Computed values

ordered AlSb0.5As0.5 (P-4m2), Mn_Al, ordered phase of the alloy; DD-RSH-CAM (remark: spin-orbit coupling matters here, and is left out; less sure for a partly filled d or f shell; this method missed its lab check); acceptor ionization energy (1-/0): 0.40 eV; Ec − ε(1-/0): 1.03 eV
Pt2Si (I4/mmm), self-supporting film (orientation (112), thickness 0.81 nm), number of atomic layers: 4, T: 300 K, transport axis: [1-10]; PBEsol + non-self-consistent spin-orbit coupling on rescaled r2SCAN geometries (remark: not checked against measurements); width-normalised Sharvin conductance GSh/W: 5.06 G₀/nm; Sharvin conductance per unit area: 0.483 ×10¹⁵ S/m²; ballistic conductance per unit area relative to bulk: 0.937; conductivity relative to bulk at the same constant relaxation time: 0.596
amorphous In-Zn-O with In:Zn = 1:5, O atom (of a hydroxyl; neighbours Zn at 1.99 Å (which has 4 O), Zn at 2.07 Å (4 O), In at 2.17 Å (5 O); H at 1.022 Å; 1.02 Å from the defect) at interstitial H (charge +1; as a hydroxyl; nearest metals Zn at 2.4 Å, Zn at 2.5 Å, Zn at 2.5 Å, Zn at 2.6 Å and In at 2.7 Å), broadened by 1 eV, energy scale aligned to the experimental peak of ZnO; r2SCAN with a full core hole (remark: not checked against measurements; a learned potential made the glass); maximum cross-section σ_max of the 1st of 3 O K-edge absorption peaks: 0.86 Mb; peak absorption cross section at the oxygen K edge (2nd peak out of 3): 1.58 Mb; O K-edge absorption cross section at the 3rd of 3 peaks: 0.51 Mb
GaP, Zr_Ga, lowest formation energy configuration for each q; r2SCAN (remark: not checked against measurements); minimum principal component of the elastic dipole tensor for q = 0 (positive = expansive): 5.7 eV; middle principal value of the elastic dipole tensor Pij at q = 0 (positive = expands the crystal): 6.9 eV; largest principal value of the elastic dipole tensor in charge state 0 (positive for lattice expansion): 8.9 eV
amorphous In-Ga-Zn-O (In:Ga:Zn = 10:1:1), O atom (neighbours In at 2.06 Å (which has 5 O), In at 2.09 Å (6 O), In at 2.09 Å (6 O); 2.95 Å from the defect) at an O vacancy (charge 0; the missing O was bonded to 4 In; nearest metals In at 1.7 Å, In at 2.0 Å, In at 2.5 Å, In at 2.9 Å and Zn at 3.7 Å), broadened by 1 eV, energy scale aligned to the experimental peak of ZnO; LAK with a full core hole on r2SCAN geometries (remark: such values missed their lab check; a learned potential made the glass); photon energy at which the O K-edge absorption cross section first reaches 0.25 Mb: 531.34 eV; spectral centroid Ec of the oxygen K-edge absorption in the range 528 to 548 eV: 538.01 eV; O K-edge XAS peak position (1st of 3 peaks): 534.0 eV; hν at the 2nd of 3 O K-edge absorption maxima: 537.0 eV; oxygen K-edge NEXAFS peak position (3rd peak out of 3): 542.3 eV
GaN, Ca_Ga–In_Ga, charge 0, spin 1/2, about C1 symmetry, nucleus: N with 3 Ga at 1.95 to 1.98 Å and 1 Ca at 2.26 Å, with the most spin; HSE06; a_iso(¹⁴N): 28.5 MHz; ¹⁴N anisotropic hyperfine constant b (A∥ = a + 2b): 36.1 MHz; CQ(¹⁴N): 3.95 MHz; asymmetry of the EFG tensor: 0.02; local spin population from Voronoi analysis: 0.766 electrons; net s-electron spin within the atom's projector augmented-wave sphere: 0.020 electrons
the reaction 2 Ni(acac)2(g) + 7 Al(CH3)3(g) + 13/2 H2(g) → Ni2Al3(s) + 4 Al(acac)(CH3)2(g) + 13 CH4(g), acac: acetylacetonate; optB88-vdW//rev-vdW-DF2 (remark: this method missed its lab check, putting depositions too far uphill); reaction energy from total electronic energies: -20.32 eV; reaction Gibbs energy at 200 °C with all gaseous species at partial pressures of 1 bar: -18.58 eV; reaction Gibbs energy at 300 °C with all gaseous species at partial pressures of 1 bar: -18.45 eV; reaction Gibbs energy at 400 °C with all gaseous species at partial pressures of 1 bar: -18.29 eV
amorphous HfO2 with 6.7 F atoms/nm², F atom (bonded to Hf of the surface) of reacted XeF2 (split into Xe (with no bond to the surface) and 2 × F (on Hf)), coverage 0.84 × 10¹⁴ cm⁻²; HSE06 ΔSCF on r2SCAN+rVV10 geometries (remark: its lab check passed, but had no case like this; one small patch, and a learned potential made the glass; the surface is metastable, as it has a lower form; other products may be lower); EB(F 1s) (adsorbate-free surface E_vac = 0, calibrated to one experimental line): 689.23 eV